{"compound": "amorphous In-Zn-O with In:Zn = 1:2", "system": "Zn atom (bonded to 4 O; 3.65 Å from the defect) at an O vacancy holding one H (charge +1; as H on metal; the missing O was bonded to 3 In and 1 Zn; nearest metals Zn at 2.1 Å, In at 2.1 Å, In at 2.6 Å, In at 3.1 Å and In at 3.2 Å)", "method": "r²SCAN", "remark": "not checked against measurements; a learned potential made the glass; without the cell's charged background, about 0.2 eV higher per unit of positive charge; with the core hole its sign may differ", "Zn 1s BE shift (initial state only) vs. mean Zn BE of the defect-free film [eV]": -0.11, "defect-induced initial-state shift in the Zn 1s binding energy of the same atom [eV]": 0.03}
{"compound": "reaction cyclo[C(CF3)CHC(CF3)OSiHO]* → SiHOC(CF3)(CHC(CF3)(O))* on Cu(111)", "method": "r2SCAN+rVV10//rev-vdW-DF2", "remark": "not checked against measurements", "ΔE_rxn (species adsorbed separately) [eV]": 0.85}
{"compound": "Ca-Hf co-doped wurtzite AlN with 4.17% Ca and 4.17% Hf on the cation sites", "system": "no applied stress, one SQS realization with cell contents Al44Ca2Hf2N48", "method": "DFT-LDA", "remark": "the same calculation in r2SCAN+rVV10 missed its lab check", "in-plane optical dielectric constant (perpendicular to c)": 4.68, "high-frequency dielectric constant parallel to the c axis": 4.92}
{"compound": "V_O in low-density a-InGaZnO4 (5.53 g/cm³)", "system": "averaged across samples", "method": "HSE06 (relaxed in HSE06) + transition-state theory with r2SCAN prefactors", "remark": "a learned potential made the glass; not checked against measurements", "activation energy of diffusion for the defect in the +2 charge state, 100–400 °C [eV]": 1.40}